Simulation summary

low-density non-crystalline InGaZnO₄ (mass density 5.53 g/cm³), 24 Ga atoms, defect-free, quenched sample 2 by r2SCAN with semicore states (remark: such values missed their lab check; a learned potential made the glass) => average magnitude of the ⁷¹Ga quadrupole coupling constant C_Q over all Ga atoms 18.5 MHz, mean absolute ⁷¹Ga quadrupolar coupling constant C_Q over the 18 sites coordinated by 4 O atoms 18.2 MHz, mean absolute ⁷¹Ga quadrupolar coupling constant C_Q over the 6 sites coordinated by 5 O atoms 19.2 MHz